1. formation of WCl₄ and SiCl₄ from WCl₅ and SiCl₃ via gas-phase abstraction: ωB97X-D3(BJ) reaction entropy at 298 K and 1 bar -14.9 J/(mol K), zero-point contribution to the reaction enthalpy 1.3 kJ/mol